Computed values

formula  case  method  remark  ΔEB(Zn 1s, initial state) with respect to the pristine-film Zn average [eV]  ΔEB(Zn 1s, initial state) with respect to the same site in the defect-free cell [eV]
low-density a-InGaZnO₄ model with ρ = 5.53 g·cm⁻³  Zn atom (bonded to 4 O; 4.00 Å from the defect) at an O vacancy (charge 0; the missing O was bonded to 1 In, 1 Ga and 1 Zn; nearest metals Zn at 1.4 Å, Ga at 1.7 Å, In at 1.9 Å, Zn at 2.8 Å and Zn at 3.4 Å)  r2SCAN  not checked against measurements; a learned potential made the glass; with the core hole its sign may differ  0.09  -0.13